DFT results

Calculations on CeTcPH (P4/nmm, no. 129) with DFT (r2SCAN) yield a mean Bader charge on cerium atoms of 1.61 e, a mean Bader charge on technetium atoms of 0.02 e, a mean Bader charge on phosphorus atoms of -0.95 e and a mean Bader charge on hydrogen atoms of -0.68 e.
Calculations on Ag2HgSCl2 (Cmc2_1, no. 36) with r2SCAN+rVV10 yield a conduction-band density-of-states effective mass of 0.35 mₑ, an effective density of states in the conduction band at 300 K of 5.2e+18 cm⁻³, an energy difference between the first and second conduction bands of 0.79 eV, a hole effective mass of 2.3 mₑ, a valence-band density-of-states effective mass of 4.6 mₑ and an effective density of states in the valence band at 300 K of 2.5e+20 cm⁻³.
Calculations on Sr2Pd3AuGe4 (P-4m2, no. 115) with DFT (r2SCAN) yield a product of resistivity and electron mean free path along the least favourable axis of 37.9 ×10⁻¹⁶ Ω m².
Calculations on HfTaB2 (Amm2, no. 38) with DFT (r2SCAN) (remark: metallic, and in good metals electrons carry most of the heat) yield an electronic thermal conductivity κ_e at 300 K estimated using the Wiedemann-Franz law of 58 W m-1 K-1, a ratio of bulk modulus to shear modulus of 1.24, a speed of longitudinal sound waves of 6.21 km s⁻¹, a transverse speed of sound of 3.87 km s⁻¹, a mean sound velocity v_m of 4.26 km s⁻¹, a Debye temp. of 555 K and a glass limit of κ_lat of 1.5 W m-1 K-1.
With DFT (r2SCAN), we obtain for Sr2Pt3Zn4Al (P-4m2) a total DOS at the Fermi energy calculated with SOC of 0.40 per eV per atom.
With r2SCAN+rVV10, we obtain for Cs2MoOS3 (Pnma, no. 62) an E_f of -1.47 eV/atom.
Calculations on NbV2Si (Cmcm, no. 63) with DFT (r2SCAN) yield a Bader volume averaged over Nb sites of 16.5 Å3, a Bader volume averaged over V sites of 12.3 Å3 and a Bader volume averaged over Si sites of 17.4 Å3.
Calculations on Ta4CS5 (C2/m, no. 12) with DFT (r2SCAN) yield a real part of the dielectric function at 633 nm of 12 and an imaginary part of the dielectric function at 633 nm of 15.
With r2SCAN+rVV10 shifted to the HSE06 gap, we obtain for Cs2Er2PaS6 (C2/m, no. 12) a long-wavelength index of refraction of 2.10, an electronic dielectric constant of 4.41, an index of refraction n for 589 nm light of 2.33, a long-wavelength birefringence of 0.136, a birefringence at 589 nm of 0.368 and an energy at which direct absorption first reaches 1 per micrometre of 1.99 eV.
With DFT (r2SCAN), we obtain for K2CdAu4S4 (Ibam, no. 72) a linear pressure coefficient of E_g of -102 meV/GPa, a calculated bandgap volume deformation potential α_V of 3.21 eV, a calculated dE_g^dir/d ln V of 1.79 eV and an inverse volume compressibility of 31.3 GPa.
With DFT (r2SCAN), we obtain for Ba3Pd2Ag4 (C2/m) a real part of the dielectric function at 633 nm of -0.62 and an imaginary part of the dielectric function at 633 nm of 12.
With DFT (r2SCAN), we obtain for Sc5ZrAl3 (P6_3/mcm, no. 193) a n(Sc 3d) per atom summed over filled states of 1.8, an occupied Sc 3d band center relative to the Fermi level of -1.33 eV, a n(Zr 4d) per atom summed over filled states of 3.1, an occupied Zr 4d band center relative to the Fermi level of -1.34 eV, a n(Al 3p) per atom summed over filled states of 2.7 and an occupied Al 3p band center relative to the Fermi level of -1.86 eV.
Calculations on CsLi6BiO6 (R-3m) with DFT (r2SCAN) yield a n(Cs 5p) per atom summed over filled states of 5.9, an occupied Cs 5p band centre relative to the VBM of -7.03 eV, a n(Bi 6s) per atom summed over filled states of 1.0, an occupied Bi 6s band centre relative to the VBM of -8.21 eV, a n(Bi 6p) per atom summed over filled states of 1.2 and an occupied Bi 6p band centre relative to the VBM of -3.28 eV.
Calculations on InSnS2 (P-1, no. 2) with r2SCAN+rVV10 yield a nearest-neighbour In–S distance of 2.49 Å and a nearest-neighbour Sn–S distance of 2.52 Å.
With r2SCAN+U+rVV10, we obtain for Mn3TeO8 (C2/m, no. 12) a cell volume per atom of 10.6 Å³/atom.
With DFT (r2SCAN), we obtain for IrPd2In3 (Cmmm) a calculated SOC-corrected band gap of 0.00 eV.
With r2SCAN+rVV10, we obtain for UO2Br2·3H2O (P21/c) an EFG V_zz (U) of 91.0 ×10²¹ V/m² and an electric field gradient asymmetry η at the uranium nucleus of 0.16.
Calculations on VAgGa (P21/m) with DFT (r2SCAN) yield a cell volume per atom of 15.5 Å³/atom.
With r2SCAN+rVV10, we obtain for Ni2IrTe6 (C2/m, no. 12) a product of resistivity and electron mean free path along the least favourable axis of 38.5 ×10⁻¹⁶ Ω m².
With DFT (r2SCAN), we obtain for Fe2Co2Ge (R-3m, no. 166) a calculated band gap of 0.00 eV.
With DFT (r2SCAN), we obtain for GaRh2Se4 (Fd-3m) an intraband plasma frequency of 1.67 eV, an RMS Fermi velocity of 3.64 ×10⁵ m/s and a figure of merit ρ_0λ of 66.3 ×10⁻¹⁶ Ω m².
With DFT (r2SCAN), we obtain for Mg2TeO5 (C2/c, no. 15) a m*_h,b of 2.3 mₑ, a valence-band hole effective mass at an angle of 3° to c of 3.0 mₑ and a hole effective mass at 3° from the normal to the bc plane of 37 mₑ.
With r2SCAN+rVV10, we obtain for Cd(SH)I (Pmn2_1, no. 31) a n(I 5p) per atom summed over filled states of 5.6 and an occupied I 5p band centre relative to the VBM of -1.55 eV.
Calculations on La6Bi3SbTe2 (C2/m, no. 12) with r2SCAN+rVV10 yield an elastic modulus c11 of 132 GPa, an elastic modulus c12 of 16.5 GPa, an elastic modulus c13 of 20.7 GPa, an elastic modulus c22 of 96.9 GPa, an elastic modulus c23 of 56.9 GPa and an elastic modulus c33 of 91.0 GPa.
Calculations on KEuGe2O6 (C2/c, no. 15) with DFT (r2SCAN) yield a Bader volume averaged over K sites of 19.6 Å3, a Bader volume averaged over Eu sites of 15.5 Å3, a Bader volume averaged over Ge sites of 8.0 Å3 and a Bader volume averaged over O sites of 16.3 Å3.
Calculations on Ca6O5F (C2/m, no. 12) with DFT (r2SCAN) yield an intraband plasma frequency of 3.17 eV, an RMS Fermi velocity of 5.43 ×10⁵ m/s, a figure of merit ρ_0λ of 27.2 ×10⁻¹⁶ Ω m², a min. plasma freq. of 3.01 eV, a plasma frequency along the direction where it is highest of 3.35 eV and a ρλ product along the best axis of 24.5 ×10⁻¹⁶ Ω m².
With DFT (r2SCAN), we obtain for TaCr (P6_3/mmc, no. 194) a n(Ta 5d) per atom summed over filled states of 4.0, an occupied Ta 5d band center relative to the Fermi level of -2.31 eV, a n(Cr 3d) per atom summed over filled states of 5.1 and an occupied Cr 3d band center relative to the Fermi level of -2.02 eV.
With DFT (r2SCAN), we obtain for AgIrAsO6 (P-31c, no. 163) an Ag 4d partial density of states at the Fermi level per eV per Ag atom of 0.63, an Ir 5d partial density of states at the Fermi level per eV per Ir atom of 0.87, an As 4s partial density of states at the Fermi level per eV per As atom of 0.025, an As 4p partial density of states at the Fermi level per eV per As atom of 0.030 and an O 2p partial density of states at the Fermi level per eV per O atom of 0.22.
Calculations on Bi2TaO5F (Pca2_1, no. 29) with DFT (r2SCAN) yield a n(O 2p) per atom summed over filled states of 4.9, an occupied O 2p band centre relative to the VBM of -2.65 eV, a n(F 2p) per atom summed over filled states of 5.6 and an occupied F 2p band centre relative to the VBM of -4.32 eV.
With DFT (r2SCAN), we obtain for Y3Fe2CoNi6 (R-3m, no. 166) a Bader volume averaged over Y sites of 14.6 Å3, a Bader volume averaged over Fe sites of 12.8 Å3, a Bader volume averaged over Co sites of 15.5 Å3 and a Bader volume averaged over Ni sites of 15.0 Å3.
Calculations on Co3OF5 (Amm2, no. 38) with r2SCAN+U yield a mean-field ordering temperature of 374 K and a θ_CW of -311 K.
Calculations on La2CoGe2 (C2/m, no. 12) with DFT (r2SCAN) yield an elastic modulus c44 of 49.9 GPa, an elastic modulus c55 of 40.3 GPa, an elastic modulus c66 of 42.9 GPa, an elastic modulus c15 of -8.7 GPa, an elastic modulus c25 of -0.8 GPa and an elastic modulus c35 of -20.8 GPa.